DFT results

the (11-20) HfMoN2 surface [P-6m2] (4.5 Å thick film) was studied in BLYP, where its work function Φ equals 3.04 eV.
Within GGA-PBE, CoPt2Ni [Pmmm] is found to have a ΔHf of -0.10 eV/atom.
A (110) film of BaCl2 (thickness ~10 Å, Ca replacing the outermost Ba atoms) was studied in HSE06@PBE, where its computed band-gap energy equals 5.65 eV.
Within GGA-PBE, the (1 0 0) In3P2As surface [Imm2] (4.2 Å thick film) (remark: doubtful: it includes the strain energy of another functional's geometry) is found to have a surface energy σ of 0.46 J m⁻².